Computed values

According to optB88-vdW, ordered In0.5Ga0.5SbSeTe2 [Pm] has an electronic DOS in a window of about ±0.4 eV centered on the Fermi energy of 0.288 states/eV per atom.

At the DFT-r2SCAN level, Al3GaN2As2 [Amm2] shows an electronic DOS in a window of about ±0.4 eV centered on the Fermi energy of 0.143 states/eV per atom.

According to optB88-vdW, Pd5Sn7 [I4mm] (-4.5% uniaxial strain along [100], other dimensions held) has an electronic DOS in a window of about ±0.4 eV centered on the Fermi energy of 0.362 states/eV per atom.

At the DFT-HSE06 level, Al3AsTe2 [C2/m] shows an electronic DOS in a window of about ±0.4 eV centered on the Fermi energy of 0.234 states/eV per atom.

According to rVV10, hexagonal niobium diboride has an electronic DOS in a window of about ±0.4 eV centered on the Fermi energy of 0.359 states/eV per atom.

According to DFT (LDA), Y6In2GaP3 [C2/m] (under biaxial strain of +1% in the (010) plane, other dimensions fixed) has an electronic DOS in a window of about ±0.4 eV centered on the Fermi energy of 0.524 states/eV per atom.

According to DFT-HSE06, RuGa2 [P4/mmm] has an electronic DOS in a window of about ±0.4 eV centered on the Fermi energy of 0.289 states/eV per atom, a GH of 75.97 GPa, an E_VRH of 194.7 GPa, a maximum phonon frequency at Γ (simulation cell) of 319.3 cm⁻¹, a Hill-averaged Poisson ratio of 0.281 and a polycrystalline longitudinal sound velocity of 5.592 km/s.

At the DFT (LDA) level, La3Tl2Ga [P-3m1] shows an electronic DOS in a window of about ±0.4 eV centered on the Fermi energy of 0.826 states/eV per atom.

At the DFT-r2SCAN level, L12 Ni3Fe [Pm-3m] shows an electronic DOS in a window of about ±0.4 eV centered on the Fermi energy of 0.610 states/eV per atom, a spin polarization near EF of -57.17 % and a largest atomic spin magnetic moment of 3.210 μ_B. Experimentally, Ni3Fe (Pm-3m) has an ordered moment of 3.1 μB (single crystal, for Fe, 300 K, atomically ordered, neutron scattering).

According to DFT-PBEsol, Zr4AuIn [P2/m] has an electronic DOS in a window of about ±0.4 eV centered on the Fermi energy of 0.908 states/eV per atom and a maximum phonon frequency at Γ (simulation cell) of 218.7 cm⁻¹.

According to DFT (LDA), Ga4Al2N4SbP [Cm] has an electronic DOS in a window of about ±0.4 eV centered on the Fermi energy of 0.102 states/eV per atom.

According to rev-vdW-DF2, ordered W1.5Mo3.5Ta [Immm] has an electronic DOS in a window of about ±0.4 eV centered on the Fermi energy of 0.499 states/eV per atom.

According to DFT-PBEsol, Mg4NbSO4 [I4/m] has an electronic DOS in a window of about ±0.4 eV centered on the Fermi energy of 0.374 states/eV per atom, a GH of 73.04 GPa, an E_VRH of 186.0 GPa, an elastic tensor component C11 of 249.7 GPa, an elastic tensor component C12 of 89.07 GPa and an elastic tensor component C13 of 60.85 GPa.

At the DFT (LDA) level, TaMoPd10 [C2/m] shows an electronic DOS in a window of about ±0.4 eV centered on the Fermi energy of 0.741 states/eV per atom.

According to DFT-HSE06, CaCdCu4O6 [Pmm2] ((100) plane strained biaxially by -1.5%) has an electronic DOS in a window of about ±0.4 eV centered on the Fermi energy of 0.201 states/eV per atom, an E_strained − E_unstrained of 2.044 meV per atom and an average in-plane stress (tensile positive) of -1.806 GPa.

According to DFT-PBEsol, MnFeIn2 [P4/mmm] has an electronic DOS in a window of about ±0.4 eV centered on the Fermi energy of 0.825 states/eV per atom, a spin polarization near EF of -43.27 %, a maximum phonon frequency at Γ (simulation cell) of 246.8 cm⁻¹ and a largest atomic spin magnetic moment of 3.216 μ_B.

According to HISS, HfVZnGa [F222] has an electronic DOS in a window of about ±0.4 eV centered on the Fermi energy of 0.425 states/eV per atom.

At the rSCAN level, Y4Cu2LiAgC2 [I4/mmm] shows an electronic DOS in a window of about ±0.4 eV centered on the Fermi energy of 0.680 states/eV per atom.

According to WC, WPd4 [I4/m] has an electronic DOS in a window of about ±0.4 eV centered on the Fermi energy of 0.701 states/eV per atom.

According to DFT-PBEsol, Ti7MnGe4 [C2/m] (-0.8% biaxial strain in the (001) plane) has an electronic DOS in a window of about ±0.4 eV centered on the Fermi energy of 0.714 states/eV per atom, an E_strained − E_unstrained of 2.137 meV per atom and an average in-plane stress (tensile positive) of -2.969 GPa.

According to DFT-r2SCAN, LaScS2 [P4/mmm] has an electronic DOS in a window of about ±0.4 eV centered on the Fermi energy of 0.645 states/eV per atom, a maximum phonon frequency at Γ (simulation cell) of 324.0 cm⁻¹ and a ScS–LaS mixing energy (Fm-3m endmembers as reference) of 183.2 meV per atom.

At the DFT-r2SCAN level, Pd3Ag2AuO6 [P2/m] shows an electronic DOS in a window of about ±0.4 eV centered on the Fermi energy of 0.331 states/eV per atom, a maximum phonon frequency at Γ (simulation cell) of 604.5 cm⁻¹ and a PdAgO2–PdAuO2 mixing energy (Pmmm endmembers as reference) of -27.37 meV per atom.

At the optB86b-vdW level, YAgAl [P-6m2] shows an electronic DOS in a window of about ±0.4 eV centered on the Fermi energy of 0.625 states/eV per atom.

According to HSE12, LaPt2ZnAg [F222] has an electronic DOS in a window of about ±0.4 eV centered on the Fermi energy of 0.321 states/eV per atom and a maximum phonon frequency at Γ (simulation cell) of 177.4 cm⁻¹.

At the DFT-HSE06 level, Hf4PbSiAs6 [I-42m] shows an electronic DOS in a window of about ±0.4 eV centered on the Fermi energy of 0.343 states/eV per atom.

At the r2SCAN+D3(BJ)-ATM level, ordered Ti2BiSb2.5As0.5 [Amm2] ((010) plane strained biaxially by +1.2%) shows an electronic DOS in a window of about ±0.4 eV centered on the Fermi energy of 0.391 states/eV per atom, an E_strained − E_unstrained of 3.525 meV per atom and an average in-plane stress (tensile positive) of 2.215 GPa.

According to optB88-vdW, Y2Zr2PbSb [Imma] has an electronic DOS in a window of about ±0.4 eV centered on the Fermi energy of 0.842 states/eV per atom.

At the DFT (LDA) level, TiSnPt2Se8 [P2/m] shows an electronic DOS in a window of about ±0.4 eV centered on the Fermi energy of 0.296 states/eV per atom.

At the DFT-HSE06 level, Cr2MoRu [R-3m] shows an electronic DOS in a window of about ±0.4 eV centered on the Fermi energy of 0.960 states/eV per atom and a maximum phonon frequency at Γ (simulation cell) of 249.9 cm⁻¹.

According to vdW-DF, Re3S4SeTe [Cm] has an electronic DOS in a window of about ±0.4 eV centered on the Fermi energy of 0.418 states/eV per atom.

At the HISS level, MgCuCd2Se4 [I-42m] shows an electronic DOS in a window of about ±0.4 eV centered on the Fermi energy of 0.392 states/eV per atom.

At the HISS level, TaFeNiGa [I-4m2] shows an electronic DOS in a window of about ±0.4 eV centered on the Fermi energy of 0.182 states/eV per atom, a spin polarization near EF of 43.38 % and a largest atomic spin magnetic moment of 1.838 μ_B.